t-ZrO2 (space group P42/nmc) with 3.12% Si on cation sites and 3.12% uncompensated V_O per O site, stress-free, Zr31SiO62 SQS supercell, one configuration / HSE06 hybrid DFT (remark: the same calculation in r2SCAN+rVV10 missed its lab check) / εr^S (static, mean): 42.7 / smallest eigenvalue of the static εr tensor at zero strain change: 20.8 / middle eigenvalue of the static dielectric tensor at fixed strain: 52.9 / greatest principal value of the static relative permittivity tensor at zero strain change: 54.2
monoclinic P21/c ZrO2 co-doped with In (12.5%) and Ta (12.5%) on the cation sublattice, stress-free, Zr24In4Ta4O64 SQS supercell, one configuration / r2SCAN meta-GGA / εr^S (static, mean): 20.6 / smallest eigenvalue of the static εr tensor at zero strain change: 16.6 / middle eigenvalue of the static dielectric tensor at fixed strain: 21.8 / greatest principal value of the static relative permittivity tensor at zero strain change: 23.4
P21/c Hf0.5Zr0.5O2 with 3.12% of the cations replaced by Be, charge-balanced by O vacancies at 1.56% site concentration, epitaxially strained to the (111) plane of the polar phase at 0% biaxial strain, in its own lowest-energy orientation, single Zr16Hf15BeO63 SQS / r2SCAN meta-GGA (remark: not checked against measurements; the monoclinic phase is strongly distorted) / εr^S (static, mean): 26.5 / εzz(0) at fixed strain, z along the film normal, long axis ≈55° and twofold axis ≈55° from z, z within its acute angle: 22.6 / mean electronic dielectric constant: 4.62 / smallest eigenvalue of the static εr tensor at zero strain change: 16.8 / middle eigenvalue of the static dielectric tensor at fixed strain: 24.3 / greatest principal value of the static relative permittivity tensor at zero strain change: 38.6
polar orthorhombic (Pca21) HfO2 with Ta on 12.5% of the cation sites and compensating vacancies on 3.12% of the cation sites, stress-free, one quasi-random Hf27Ta4O64 cell / HSE06 hybrid DFT / εr^S (static, mean): 22.9 / long-axis (a) static dielectric constant, strain-clamped: 19.7 / ε22^S (static): 25.5 / static dielectric tensor component ε33 at fixed strain, with 3 along the polar axis c: 23.6
t-Hf0.5Zr0.5O2 (space group P42/nmc) co-doped with 6.25% Gd and 3.12% Ce on cation sites plus 1.56% compensating V_O per O site, stress-free, Zr15Hf14Gd2CeO63 SQS supercell, one configuration / HSE06 hybrid DFT (remark: the same calculation in r2SCAN+rVV10 missed its lab check) / εr^S (static, mean): 47.6 / smallest eigenvalue of the static εr tensor at zero strain change: 22.3 / middle eigenvalue of the static dielectric tensor at fixed strain: 46.4 / greatest principal value of the static relative permittivity tensor at zero strain change: 74.0
Sn-doped rutile TiO2 (2 Sn replacing Ti in 8 formula units), one quasi-random cell, stress-free, space group P1, the ideal rutile cell's axes a ≤ b, single domain at 0 K and fixed strain / GGA-PBEsol (remark: the same calculation in r2SCAN+rVV10 missed its lab check; functionals disagree on how polar it is; the cell is polar, so this may be a frozen ferroelectric's response; undoped rutile TiO2 comes out much too soft) / isotropic average of the static dielectric tensor: 111 / static εr (E ∥ a): 124 / b-axis static k value: 141 / c-axis static dielectric constant: 67.2
Hf0.25Zr0.75O2:Ce (Pca2₁, Ce on 6.25% of cation sites), stress-free, Zr23Hf7Ce2O64 SQS supercell, one configuration / r2SCAN meta-GGA / εr^S (static, mean): 26.1 / long-axis (a) static dielectric constant, strain-clamped: 22.2 / ε22^S (static): 28.0 / static dielectric tensor component ε33 at fixed strain, with 3 along the polar axis c: 28.0
Pca2₁ ZrO2 with 6.25% Lu on cation sites, compensated by vacancies on 1.56% of O sites, (001) film, biaxial strain ε = -2%, one quasi-random cation arrangement in a Zr30Lu2O63 cell / DFT-LDA (remark: not checked against measurements) / εr^S (static, mean): 23.7 / through-thickness static dielectric constant at fixed strain: 27.4 / mean electronic dielectric constant: 5.42 / long-axis (a) static dielectric constant, strain-clamped: 19.7 / ε22^S (static): 24.1 / static dielectric tensor component ε33 at fixed strain, with 3 along the polar axis c: 27.4